With r2SCAN, we obtain for Ir2Sn2SeS (space group Pc) (biaxially strained by +1.2% in the (010) plane) an electron effective mass m* of 1.70 mₑ.
With SCAN, we obtain for NbMo2S4 (space group C2/m) (remark: doubtful: it includes the strain energy of another functional's geometry) a formation energy of -0.85 eV atom⁻¹.